r²SCAN gives Ti3AlN2 MAX phase a resistivity at 300 K of 70.2 μΩ cm. PBEsol predicts that Ti2Ru2NiCuAl2 (P-4m2) has a resistivity at 300 K of 22.5 μΩ cm. r²SCAN gives tetragonal NiAuIn4 (P4/mmm, no. 123) a resistivity at 300 K of 6.6 μΩ cm. PBEsol predicts that Ga2NP (R3m) (+1% uniaxial strain along [1-100]) (remark: doubtful) has a resistivity at 300 K of 52.3 μΩ cm. PBEsol gives tetragonal CaRu2SiP (I4mm, no. 107) (in the unit cell of SrRu2SiP) a resistivity at 300 K of 25.5 μΩ cm. PBEsol gives CuAl7 (P-1) (on the lattice of AgAl7) a resistivity at 300 K of 7.2 μΩ cm. r²SCAN predicts that rhombohedral Hf2C (R-3m, no. 166) has a resistivity at 300 K of 35.9 μΩ cm. PBEsol gives trigonal CaLaPtCu (P3m1, no. 156) a resistivity at 300 K of 36.7 μΩ cm. r²SCAN gives B27 TiSi a resistivity at 300 K of 20.8 μΩ cm. Experimentally, it has a resistivity of 63 μΩ cm (orthorhombic). PBEsol predicts that Mo5Pt3 (Cmmm) has a resistivity at 300 K of 24.9 μΩ cm. r²SCAN gives cubic Li2AuSi (F-43m, no. 216) (in the unit cell of Li2AuGe) a resistivity at 300 K of 15.1 μΩ cm. r²SCAN predicts that Ta3Al2Si4 (C2) (on the lattice of Mo3Al2Si4) has a resistivity at 300 K of 9.2 μΩ cm. r²SCAN predicts that cubic Rh2ZnAl (Fm-3m, no. 225) has a resistivity at 300 K of 3.2 μΩ cm. r²SCAN predicts that tetragonal LaRuRh2B (P4/mmm, no. 123) has a resistivity at 300 K of 21.1 μΩ cm. r²SCAN predicts that hexagonal W3V2C5 (P-6m2, no. 187) has a resistivity at 300 K of 62.3 μΩ cm. PBEsol gives MgZnAl (I4mm) a resistivity at 300 K of 5.3 μΩ cm.